Calculated properties

A substitutional Ru impurity at the Ti site in rutile titanium dioxide (charge -1, spin 1/2, about D2h symmetry, nucleus: Ti with 6 O at 1.94 to 2.01 Å, 3.57 Å from the atom with the most spin, mean of 4 alike) was studied in DD-PBE0 on HSE06 geometries (remark: not checked against measurements), where its ⁴⁷Ti quadrupolar coupling constant equals -19.0 MHz.